DFT results

B3LYP-D3(BJ) energies with OrbMol vibrations in transition-state theory gives Ti(NMe2)4, 250 °C a log10 of the oxide selectivity of 8.23. B3LYP-D3(BJ) saddle energies with OrbMol vibrations in transition-state theory gives GeMe3(NHMe), 150 °C a log10 of the oxide selectivity of 10.7. B3LYP-D3(BJ) saddle energies with OrbMol vibrations in transition-state theory gives SiH3(NMe2), 200 °C a log10 of the oxide selectivity of 7.09. B3LYP-D3(BJ) energies with OrbMol vibrations in transition-state theory predicts that SiH2Cl2, 100 °C has a log10 of the oxide selectivity of -5.94. B3LYP-D3(BJ) saddle energies with OrbMol vibrations in transition-state theory predicts that BMe2(SC(C)(C)C), 150 °C has a log10 of the oxide selectivity of 0.59. B3LYP-D3(BJ) energies with OrbMol vibrations in transition-state theory gives BMe(CF3)Cl, 100 °C a log10 of the oxide selectivity of -4.56. B3LYP-D3(BJ) saddle energies with OrbMol vibrations in transition-state theory gives BMe(CF3)(SMe), 300 °C a log10 of the oxide selectivity of 0.11. B3LYP-D3(BJ) saddle energies with OrbMol vibrations in transition-state theory gives SnMe2(OCH2CF3)2, 250 °C a log10 of the oxide selectivity of 0.26. B3LYP-D3(BJ) energies with OrbMol vibrations in transition-state theory gives GeCl₃N(CC(F)(F)F)₂ at 100 °C a log10 of the oxide selectivity of -5.83. B3LYP-D3(BJ) energies with OrbMol vibrations in transition-state theory predicts that B(SCC(F)(F)F)3 (T = 350 °C) has a log10 of the oxide selectivity of -0.59. B3LYP-D3(BJ) saddle energies with OrbMol vibrations in transition-state theory gives B(iPr)(N(C)CC(F)(F)F)2, 450 °C a log10 of the oxide selectivity of 3.18. B3LYP-D3(BJ) saddle energies with OrbMol vibrations in transition-state theory gives iPrBCl₂ at 100 °C a log10 of the oxide selectivity of -5.30. B3LYP-D3(BJ) energies with OrbMol vibrations in transition-state theory gives GeHMe(NMe2)2, 100 °C a log10 of the oxide selectivity of 10.3. B3LYP-D3(BJ) energies with OrbMol vibrations in transition-state theory predicts that SiH2(NMe2)(NEt2), 120 °C has a log10 of the oxide selectivity of 10.0. B3LYP-D3(BJ) energies with OrbMol vibrations in transition-state theory predicts that SiHMeCl(NHMe), 150 °C has a log10 of the oxide selectivity of -0.38. B3LYP-D3(BJ) saddle energies with OrbMol vibrations in transition-state theory gives Me2BCl at 150 °C a log10 of the oxide selectivity of -4.53. B3LYP-D3(BJ) saddle energies with OrbMol vibrations in transition-state theory predicts that the B(CH3)2(SCH3) precursor at a process temperature of 450 °C has a log10 of the oxide selectivity of 0.34. B3LYP-D3(BJ) energies with OrbMol vibrations in transition-state theory predicts that SiMe(C(F)(F)C(F)(F)F)2(N(C)C(C)(C)C), 100 °C has a log10 of the oxide selectivity of 9.94. B3LYP-D3(BJ) saddle energies with OrbMol vibrations in transition-state theory gives BMeCl2, 100 °C a log10 of the oxide selectivity of -5.30. B3LYP-D3(BJ) saddle energies with OrbMol vibrations in transition-state theory predicts that GeH₂Cl₂ at T = 200 °C has a log10 of the oxide selectivity of -5.75.